| formula | space group | method | remark | E_mix (ref. Nb₂AlC and Nb₂SiC, both P63/mmc) [meV per atom] |
|---|---|---|---|---|
| Al₅Nb₁₂SiC₆ | P-62m | r2SCAN+rVV10 | doubtful: it includes the strain energy of another functional's geometry | 7.505 |
| AlNb₁₂Si₅C₆ | P-62m | DFT-PBEsol | - | 5.555 |